Computed values

At the rev-vdW-DF2//r²SCAN+rVV10 level, the reaction H2O(g) → O(surface) + H2(g) on Ge(111), with one Cl on each top Ge atom, after adsorbing 0.8 O per nm² (1.25 nm² cell) (remark: r2SCAN+rVV10 missed its lab check on metals; a rebuilt layer, which a real surface needn't reach) shows an average ΔE of reaction over the coverage range from zero to the present coverage of 1.03 eV.
At the RPBE//r²SCAN+rVV10 level, the reaction O(surface) + F2(g) → 2 F(surface) + 1/2 O2(g) on initially bare tetragonal SrTiO3(001), SrO-ended, after replacing 2.5 O per nm² by 2 F each (1.21 nm² cell) (remark: not checked against measurements) shows an average ΔE of reaction over the coverage range from zero to the present coverage of -5.49 eV.